Simulation summary

| Compound | Theory | Remark | Result |
|---|---|---|---|
| a-HfO2-TiO2-Ta2O5 (molar ratio 58.7:32.6:8.7) | r2SCAN meta-GGA | a learned potential made the glass | static dielectric constant ε0 22.1 |
| a-SiO2-B2O3-Al2O3 (molar ratio 70.1:22.7:7.1) | r2SCAN meta-GGA | a learned potential made the glass | static dielectric constant ε0 3.82 |
| a-ZnO-SnO2 (36 mol% SnO2, balance ZnO) | r2SCAN+rVV10 | a learned potential made the glass | mass density ρm 6.175 g/cm^3; elastic modulus 107 GPa; average cation coordination number 4.90; average nearest-neighbor bond length 2.029 Å; formation energy relative to the pure elements -1.65 eV per atom |
| a-Si0.71B0.29O1.24N0.41 | r2SCAN meta-GGA | a learned potential made the glass | static dielectric constant ε0 4.34 |
| amorphous In46Sn24Zn20Ga10 oxide | r2SCAN meta-GGA | a learned potential made the glass | static dielectric constant ε0 14.4 |
| a-Nb2O5-SiO2-TiO2 (molar ratio 40.8:49.3:9.9) | r2SCAN meta-GGA | a learned potential made the glass | static dielectric constant ε0 12.9 |
| a-Ge41Te25S21As13 | r2SCAN+rVV10 | a learned potential made the glass | mass density ρm 4.682 g/cm^3; elastic modulus 30.0 GPa; mean number of nearest neighbours 2.97; average nearest-neighbor bond length 2.513 Å; formation energy relative to the pure elements -0.0266 eV per atom |
| amorphous Si50Nb34Ti16 oxide | r2SCAN with HSE06's shift | a learned potential made the glass | calculated Tauc optical gap 4.45 eV; refractive index at 633 nm 1.821 |
| amorphous Hf59Nb19La12Zr10 oxide | r2SCAN+rVV10 | a learned potential made the glass | mass density ρm 7.794 g/cm^3; elastic modulus 133 GPa; average cation coordination number 6.51; average nearest-neighbor bond length 2.147 Å; formation energy relative to the pure elements -3.57 eV per atom |
| a-S55Te28Ge17 | r2SCAN+rVV10 | a learned potential made the glass | elastic modulus 16.7 GPa; mean number of nearest neighbours 2.38; formation energy relative to the pure elements -0.0807 eV per atom |
| amorphous Hf62Sr38 oxynitride with 21% N | r2SCAN+rVV10 | a learned potential made the glass | mass density ρm 7.453 g/cm^3; elastic modulus 96.9 GPa; average cation coordination number 5.89; average nearest-neighbor bond length 2.295 Å; formation energy relative to the pure elements -3.13 eV per atom |
| a-Se31Ge30As24Te15 | r2SCAN meta-GGA | a learned potential made the glass | static dielectric constant ε0 16.9 |
| amorphous Si81Ca19 oxynitride with 35% N | r2SCAN+rVV10 | a learned potential made the glass | mass density ρm 2.654 g/cm^3; elastic modulus 108 GPa; average cation coordination number 4.34; average nearest-neighbor bond length 1.875 Å; formation energy relative to the pure elements -2.33 eV per atom |
| amorphous Sn64Zn22Ge14 oxide | r2SCAN+rVV10 | a learned potential made the glass | mass density ρm 6.204 g/cm^3; elastic modulus 111 GPa; average cation coordination number 5.46; average nearest-neighbor bond length 2.029 Å; formation energy relative to the pure elements -1.71 eV per atom |
| a-Ge50S39Si11 | r2SCAN meta-GGA | a learned potential made the glass | static dielectric constant ε0 12.8 |
| a-Te36Se33Ge31 | r2SCAN with HSE06's shift | a learned potential made the glass; this method failed a lab check: Tauc gap, between like materials | calculated Tauc optical gap 0.818 eV |
| a-TiO2-GeO2-La2O3 (molar ratio 45.2:41.8:13) | r2SCAN+rVV10 | a learned potential made the glass | mass density ρm 4.785 g/cm^3; elastic modulus 88.8 GPa; average cation coordination number 5.60; average nearest-neighbor bond length 2.082 Å; formation energy relative to the pure elements -2.85 eV per atom |
| a-B2O3-Al2O3 (40 mol% Al2O3, balance B2O3) | r2SCAN meta-GGA | a learned potential made the glass | static dielectric constant ε0 5.29 |
| a-Al2O3-TiO2 (molar ratio 70.9:29.1) | r2SCAN+rVV10 | a learned potential made the glass | mass density ρm 3.376 g/cm^3; elastic modulus 161 GPa; average cation coordination number 4.83; average nearest-neighbor bond length 1.839 Å; formation energy relative to the pure elements -3.24 eV per atom |
| amorphous Hf43Al31Ta26 oxide | r2SCAN with HSE06's shift | a learned potential made the glass | calculated Tauc optical gap 4.92 eV; refractive index at 633 nm 1.994 |
| a-In2O3-SnO2 (45 mol% SnO2, balance In2O3) | r2SCAN+rVV10 | a learned potential made the glass | mass density ρm 6.826 g/cm^3; elastic modulus 121 GPa; average cation coordination number 5.78; average nearest-neighbor bond length 2.142 Å; formation energy relative to the pure elements -1.78 eV per atom |
| a-Te38Ge32Sb19As11 | r2SCAN meta-GGA | a learned potential made the glass | static dielectric constant ε0 25.8 |
| a-Ta2O5-Al2O3-HfO2 (molar ratio 27.9:27.1:45) | r2SCAN+rVV10 | a learned potential made the glass | mass density ρm 6.974 g/cm^3; elastic modulus 122 GPa; average cation coordination number 5.55; average nearest-neighbor bond length 1.971 Å; formation energy relative to the pure elements -3.28 eV per atom |
| amorphous Al35Zn35In30 oxide | r2SCAN with HSE06's shift | a learned potential made the glass | refractive index at 633 nm 1.907 |
| amorphous SiO2-doped HfO2 (7 mol% SiO2) | r2SCAN+rVV10 | a learned potential made the glass | mass density ρm 8.914 g/cm^3; elastic modulus 129 GPa; average cation coordination number 6.17; average nearest-neighbor bond length 2.077 Å; formation energy relative to the pure elements -3.66 eV per atom |
| a-In2O3-SnO2-ZrO2 (molar ratio 32.5:51.7:15.9) | r2SCAN meta-GGA | a learned potential made the glass | static dielectric constant ε0 18.4 |
| amorphous Al43Ba32Si25 oxynitride with 16% N | r2SCAN with HSE06's shift | a learned potential made the glass | calculated Tauc optical gap 4.45 eV; refractive index at 633 nm 1.747 |
| a-In2O3-SnO2-ZnO-Al2O3 (molar ratio 52.8:28.3:14.2:4.7) | r2SCAN+rVV10 | a learned potential made the glass | mass density ρm 6.661 g/cm^3; elastic modulus 121 GPa; average cation coordination number 5.60; average nearest-neighbor bond length 2.125 Å; formation energy relative to the pure elements -1.85 eV per atom |
| a-SiO2-BaO (molar ratio 73:27) | r2SCAN+rVV10 | a learned potential made the glass | mass density ρm 3.343 g/cm^3; elastic modulus 54.6 GPa; average cation coordination number 4.92; average nearest-neighbor bond length 2.110 Å; formation energy relative to the pure elements -3.10 eV per atom |
| a-Si0.7Y0.16Mg0.14O0.41N0.91 | r2SCAN with HSE06's shift | a learned potential made the glass | calculated Tauc optical gap 4.43 eV; refractive index at 633 nm 1.978 |
| a-SiO2-ZrO2-Al2O3 (molar ratio 64.5:26.2:9.3) | r2SCAN+rVV10 | a learned potential made the glass | mass density ρm 3.101 g/cm^3; elastic modulus 83.4 GPa; average cation coordination number 4.44; average nearest-neighbor bond length 1.796 Å; formation energy relative to the pure elements -3.12 eV per atom |
| a-Al2O3-SiO2-Li2O (molar ratio 38.5:46.2:15.4) | r2SCAN with HSE06's shift | a learned potential made the glass | calculated Tauc optical gap 6.19 eV; refractive index at 633 nm 1.583 |